{"formula": "pristine α-Al₂O₃(1-102)", "case": "surface O atom (bonded to 4 Al; 0.9 Å below the surface's top heavy atom; one of 10 alike)", "xc": "PBEsol ΔSCF on r2SCAN+rVV10 geometries", "O 1s core ionization energy (vacuum-level reference, calibrated using one measured peak) [eV]": 536.48, "binding energy offset of the oxygen 1s photoemission peak from the substrate's own peak [eV]": 0.35}
{"formula": "SiO₂ (amorphous, Si-CH₃ coverage 4.1 nm⁻²)", "case": "O atom (in a molecule with no bond to the surface; bonded to C and Si; one of 3 alike) of intact adsorbed Si(nPr)(OMe)3, coverage 0.69 per nm²", "xc": "PBEsol ΔSCF on r2SCAN+rVV10 geometries", "remark": "its lab check passed, but had no case like this; one small patch, and a learned potential made the glass", "O 1s binding energy (referenced to the vacuum level of the adsorbate-free surface, calibrated to one measured line) [eV]": 537.20, "binding energy offset of the oxygen 1s photoemission peak from the substrate's own peak [eV]": -0.11}
{"formula": "amorphous Si₃N₄ bearing 4.3 NH₂ groups and 4.3 NH groups per square nanometer", "case": "O atom (bonded to O, and to N of the surface) of intact adsorbed O3, coverage 0.86 per nm²", "xc": "HSE06 ΔSCF on r2SCAN+rVV10 geometries", "remark": "its lab check passed, but had no case like this; one small patch, and a learned potential made the glass; the surface is metastable, as it has a lower form; at best metastable, as a reacted form is lower; less sure, as electrons probably drifted into a level that the hole pulls down", "O 1s binding energy (referenced to the vacuum level of the adsorbate-free surface, calibrated to one measured line) [eV]": 537.60}
{"formula": "clean Co(0001)", "case": "O atom (in C5O5W; bonded to C, and to Co of the surface; O-C 1.22 Å, O-surface Co 2.09 Å) of reacted W(CO)6 (split into C5O5W (on Co) and CO (on Co)), coverage 1.19 per nm²", "xc": "RPBE ΔSCF on r2SCAN+rVV10 geometries", "remark": "its lab check passed, but had no case like this; other products may be lower", "binding energy Eb of the oxygen 1s level with respect to the Fermi energy after calibration to one experimental line [eV]": 530.89}
{"formula": "amorphous HfO2 with 6.7 OH per nm²", "case": "surface O atom (bonded to 2 H and Hf; donating an H bond to O, donating an H bond to S; 0.3 Å above the adsorbate-free surface's top heavy atom) beside reacted SOCl2 (split into ClO2S (with O from the slab, on Hf) and Cl (on Hf)), coverage 0.84 per nm²", "xc": "HSE06 ΔSCF on r2SCAN+rVV10 geometries", "remark": "its lab check passed, but had no case like this; one small patch, and a learned potential made the glass; other products may be lower", "O 1s binding energy (referenced to the vacuum level of the adsorbate-free surface, calibrated to one measured line) [eV]": 538.40, "binding energy offset of the oxygen 1s photoemission peak from the substrate's own peak [eV]": 4.05}
{"formula": "clean W(110)", "case": "O atom (in CO; bonded to C, and to 2 W of the surface) of the adsorbed product of the step W(CO)6 → W(CO)5* + CO*, coverage 0.88 per nm²", "xc": "PBEsol ΔSCF on r2SCAN+rVV10 geometries", "remark": "its lab check passed, but had no case like this; the product may have lower forms", "binding energy Eb of the oxygen 1s level with respect to the Fermi energy after calibration to one experimental line [eV]": 532.03}
{"formula": "hydroxylated MgO(111) substrate with 13.1 × 10¹⁴ bridging OH groups/cm²", "case": "surface O atom (bonded to H and 3 Mg, and to Hf of the adsorbate; 0.2 Å above the adsorbate-free surface's top heavy atom; one of 2 alike) beside the adsorbed product of the step O-H* + Hf(NMe2)4 → O-Hf(NMe2)3* + HNMe2, coverage 1.09 per nm²", "xc": "PBEsol ΔSCF on r2SCAN+rVV10 geometries", "remark": "its lab check passed, but had no case like this; the product may have lower forms", "O 1s binding energy (referenced to the vacuum level of the adsorbate-free surface, calibrated to one measured line) [eV]": 534.32, "binding energy offset of the oxygen 1s photoemission peak from the substrate's own peak [eV]": 1.96}
{"formula": "clean bixbyite In₂O₃(111) surface", "case": "surface O atom (bonded to 3 In; 0.5 Å below the surface's top heavy atom; one of 6 alike)", "xc": "HSE06 ΔSCF on r2SCAN+rVV10 geometries", "O 1s core ionization energy (vacuum-level reference, calibrated using one measured peak) [eV]": 534.90, "binding energy offset of the oxygen 1s photoemission peak from the substrate's own peak [eV]": 0.00}